| crystal | space group | theory | result |
|---|---|---|---|
| Cs2NiVSe4 | #15 | r2SCAN+rVV10 | E_hull 0.0 meV/atom; cohesive energy per atom 3.86 eV atom⁻¹; density ρ 4.69 g/cm3 |
| Ti3Pt2Ga | #123 | r2SCAN meta-GGA | main component V_zz of the EFG tensor at Ga -9.09 ×10²¹ V/m²; asymmetry parameter of the electric field gradient at Ga 0.00; magnitude of the Ga quadrupole coupling constant 37.6 MHz; highest ν_NQR(Ga) 18.8 MHz |
| Ca2CuAl | #160 | r2SCAN+rVV10 | stiffness matrix element C11 57.0 GPa; stiffness matrix element C12 25.1 GPa; stiffness matrix element C13 18.0 GPa; stiffness matrix element C33 26.1 GPa; stiffness matrix element C44 10.4 GPa; stiffness matrix element C14 4.9 GPa |
| LaAuZnP2 | #156 | r2SCAN with spin–orbit coupling | band gap E_g including spin-orbit coupling (r2SCAN) 0.06 eV |
| KCu3S2 | #12 | r2SCAN meta-GGA | linear pressure coefficient of E_g 34.7 meV/GPa; calculated volumetric deformation potential of the energy gap -1.70 eV; calculated volume deformation potential of the minimum direct band gap -1.48 eV; K 48.9 GPa |
| KPbInCl6 | #163 | r2SCAN+rVV10 | magnitude of the Cl quadrupole coupling constant 19.4 MHz; highest ν_NQR(Cl) 10.6 MHz |
| Er5Bi3 | #62 | r2SCAN+rVV10 | Er–Bi nearest-neighbor distance 3.05 angstrom |
| Hf3AuN | #63 | r2SCAN meta-GGA | Hf 5d PDOS at E_F (states/eV/Hf atom) 0.71; Au 5d PDOS at E_F (states/eV/Au atom) 0.15; N 2p PDOS at E_F (states/eV/N atom) 0.045 |